Simulation summary

* ScTl2BiS4 (No. 10), substitutional Pb on the Bi site, 1 in 4: mBEEF (remark: doubtful: it includes the strain energy of another functional's geometry) ΔE_sub 0.51 eV
* pyrochlore In2Si2O7, substitutional Ir on the In site, 1 in 8: DFT-r2SCAN ΔE_sub 4.01 eV
* Pt3TeS4Se, substitutional P on the S site (site 1 of 2) in a sheet, 1 in 16: MS0 (remark: doubtful: it includes the strain energy of another functional's geometry) ΔE_sub 1.06 eV
* Mg4La5Ag (No. 123), substitutional Li on the Ag site, 1 in 4: r²SCAN+D3(BJ)-ATM (remark: doubtful: it includes the strain energy of another functional's geometry) ΔE_sub 0.67 eV
* MgAg2TiS4 (I-4), Br substituting for S, 1 in 16: DFT-HSE06 ΔE_sub 0.17 eV
* Ge3N4 (No. 159), substitutional Li on the Ge site (site 1 of 2), 1 in 12: GAM (remark: doubtful: it includes the strain energy of another functional's geometry) ΔE_sub 4.63 eV
* Fe11Co2Pt2Ni (No. 25), substitutional W on the Fe site (site 5 of 7), 1 in 22: DFT-PBEsol (remark: doubtful: it relaxed to a cell whose proportions differ from the given one's by over 8%) ΔE_sub 0.48 eV
* Sr2PtNSb (No. 123), substitutional Pb on the Sb site, 1 in 6: r²SCAN+SOC ΔE_sub 0.93 eV
* Ta3Sn (Pm-3n), Cd substituting for Sn, 1 in 8: optB88-vdW (remark: doubtful: it includes the strain energy of another functional's geometry) ΔE_sub 1.01 eV
* KSnFI2 (No. 11), substitutional Br on the I site (5-fold site), 1 in 12: HSE06+D3(BJ) (remark: doubtful: it includes the strain energy of another functional's geometry) ΔE_sub -0.30 eV
* ordered InAs0.4Sb0.6 (No. 8), substitutional Se on the Sb site (site 2 of 3), 1 in 9: optB88-vdW (remark: doubtful: it includes the strain energy of another functional's geometry) ΔE_sub -0.72 eV
* Cd2HgZn3S6 (No. 156), substitutional Sb on the S site (next to 1 Hg and 3 Zn), 1 in 18: r²SCAN+D3(BJ)-ATM (remark: doubtful: it includes the strain energy of another functional's geometry) ΔE_sub 2.71 eV